{"formula": "Mg₂V₃S₅", "sg": "C2/m, monoclinic", "xc": "r2SCAN, with HSE06's ε∞", "static permittivity": 10.5}
{"formula": "Ag5(HF2)2F8", "sg": "C2/m", "xc": "r2SCAN, with HSE06's ε∞", "static permittivity": 8.1}